crystal; space group; theory; electron work function [eV]
(10-10)-oriented Pt5Cs surface; P6/mmm; DFT (PBE); 3.00